Computed values

| formula | case | theory | remark | initial-state energy (molecule next to the bond) referenced to the free gas and the bare glass [eV] |
|---|---|---|---|---|
| amorphous In2O3 | reaction In-O + NH3 → In-NH2 + H-O of one molecule with one In-O bond, at one 2.21 Å bond picked for a low transition state, with the attacked In bonded to 5 O, and the leaving O to 4 In at angles of 86°, 94° and 146° to the bond | r²SCAN+rVV10 | not checked against measurements; a learned potential made the glass; other bonds change too; the search is unsure in glasses with a metal; counted from a lower form of the glass | 0.39 |
| amorphous GeSe | reaction Ge-Se + HCl → Ge-Cl + H-Se of one molecule with one Ge-Se bond, at one 2.4 Å bond picked as typical, with the attacked Ge bonded to 2 Se and 2 Ge, and the leaving Se to 2 Ge at an angle of 96° to the bond | rev-vdW-DF2 on r²SCAN+rVV10 geometries | not checked against measurements; a learned potential made the glass | 0.05 |
| non-crystalline Y$_{2}$O$_{3}$ | reaction Y-O + H2 → Y-H + H-O of one molecule with one Y-O bond, one bond selected for low E$_{TS}$, r = 2.32 Å, CN(attacked Y) = 6 O, CN(leaving O) = 3 Y, θ(Y–O–Y) = 96° and 131° relative to the bond | rev-vdW-DF2 on r²SCAN+rVV10 geometries | not checked against measurements; a learned potential made the glass; other bonds change too; the search is unsure in glasses with a metal | 0.22 |
| amorphous SiO2 with one OH group to six Si (modelled as Si36O75H6) | reaction Si-O + H2S → Si-SH + H-O of one molecule with one Si-O bond, at one 1.61 Å bond picked as typical, with the attacked Si bonded to 4 O, and the leaving O to 2 Si at an angle of 150° to the bond | r²SCAN+rVV10 | not checked against measurements; the glass is a bond-switching model | -0.46 |